DFT results

Task: estimate the DFT (r2SCAN) result for a neutral Si vacancy (site 2 of 2) in LaSi2NbO8 (I-4m2) (36-atom cell, from the pure elements) (remark: doubtful: it includes the strain energy of another functional's geometry).
Answer: E_form 9.82 eV

Task: estimate the DFT (PBE) result for the neutral Si vacancy in TiSiGe (P2/c, No. 13) (24-atom cell, from the pure elements) (remark: doubtful: it includes the strain energy of another functional's geometry).
Answer: E_form 1.90 eV